{"formula": "hexagonal gallium(III) nitride", "case": "Li-Ge pair (Li_Ga–Ge_Ga), overall spin moment 1 μB when the defect charge is 0, 0 μB when it is -1", "xc": "r2SCAN meta-GGA", "remark": "such values missed their lab check", "effective phonon energy (charge 0, along the 0/-1 configuration coordinate) [meV]": 30, "relaxation energy (charge -1, from the geometry of charge 0) [eV]": 0.58, "Huang Rhys factor (charge -1, from the geometry of charge 0)": 12, "effective phonon energy (charge -1, along the 0/-1 configuration coordinate) [meV]": 44, "emission width at 0 K (electron capture at charge 0) [eV]": 0.45}
{"formula": "diamond-cubic germanium", "case": "Sb-P pair (Sb_Ge–P_Ge), overall spin moment 1 μB when the defect charge is +1, 0 μB when it is 0", "xc": "HSE06 hybrid DFT", "remark": "one charge is never the lowest (negative U); it has rearranged away from the named sites; the pair isn't bound at some charges; one vibration describes it poorly; such values missed their lab check", "effective phonon energy (charge +1, along the +1/0 configuration coordinate) [meV]": 17, "effective phonon energy (charge 0, along the +1/0 configuration coordinate) [meV]": 19}